Simulation summary

| Formula | Symmetry | Theory | Result |
|---|---|---|---|
| GaBO$_3$ (gallium borate) | C2/m, #12 | r2SCAN | density 5.25 g/cm³; cohesive energy 5.72 eV/atom |
| RbLiCoMnSe$_3$ | C2/m, #12 | r2SCAN | formation energy -1.00 eV per atom |
| LiBaBiIrO$_6$ | Cm, #8 | HSE06 | formation energy -1.47 eV per atom |
| HgMnF4 | I41md | r2SCAN+U | magnetic moment 0.00 μB per atom |
| ZrSnS$_4$ | C2/m, #12 | r2SCAN+rVV10 | density 3.77 g/cm³; energy above competing phases 146 meV/atom; cohesive energy 4.64 eV/atom |
| Ni2VO4 | Cmmm | r2SCAN+U | magnetic moment 0.00 μB per atom |
| CaPt$_3$O$_6$ | Cmmm, #65 | AFQMC on cohesion (with the RPA's size correction) | cohesive energy by AFQMC 4.81 eV per atom; share of the cohesive energy that comes from correlation 57 % |
| Co$_3$Ni | P6$_3$/mmc, #194 | PBEsol | volume 10.4 Å³ per atom |
| MnCoGe$_2$ | P2$_1$/m, #11 | r2SCAN | density 7.00 g/cm³; energy above competing phases 58 meV/atom; cohesive energy 4.05 eV/atom; states at Fermi level 0.19 per eV per atom |
| Sr$_{15}$Ti$_6$Tc$_4$O$_{35}$ | Immm, #71 | HSE06 | calculated band gap 2.39 eV |
| Ti$_3$Te$_7$ | P2$_1$/m, #11 | r2SCAN+rVV10 | density 6.16 g/cm³; energy above competing phases 27 meV/atom; cohesive energy 3.95 eV/atom; states at Fermi level 0.37 per eV per atom |
| Mn$_2$CuAl(110) | Fm-3m, #225 | r2SCAN | work function 4.51 eV |
| ErMo$_3$ | Fm-3m, #225 | r2SCAN | formation energy 0.32 eV per atom |
| BaGa$_2$MoS$_6$ | P1, #1 | r2SCAN | volume 24.6 Å³ per atom |
| Ba$_4$Sb$_2$S | I-42d, #122 | DD-RSH-CAM with spin-orbit coupling | calculated excess of the least direct gap over the band gap by DD-RSH-CAM 0.00 eV |
| TiMo$_4$Re$_2$Se$_8$ | P-1, #2 | r2SCAN | formation energy -0.64 eV per atom |